Calculated properties

* Zn3Pb3Se5Te (P3m1): r2SCAN+rVV10 computed smallest direct gap 1.323 eV
* AuY2LiO2Te2 (P-4m2), [100] axis strained uniaxially by +1.6%: HISS computed smallest direct gap 2.380 eV, energy relative to the unstrained cell 1.922 meV/atom, uniaxial stress, positive in tension 1.942 GPa
* Al4GaN5 (Immm): r2SCAN lowest optical phonon at the zone centre (negative if imaginary) 162.1 cm⁻¹, mean lattice thermal conductivity at 300 K 30.18 W/(m K), mean lattice thermal conductivity at 300 K with a single isotope of each element 30.38 W/(m K)
* Si2SnGe (Cc), [001] axis strained uniaxially by +2%: r2SCAN lowest optical phonon at the zone centre (negative if imaginary) 80.50 cm⁻¹
* HgCsRbTe (F-43m): AM05 volume 40.7 Å³/atom
* ZrTi3O2S2 (P3m1): optB88-vdW computed band gap 0.00 eV
* CuLa2Si (Amm2): r2SCAN volume 25.5 Å³/atom
* In2BNP2 (Cm), [001] axis strained uniaxially by -0.75%: PBEsol computed band gap 0.00 eV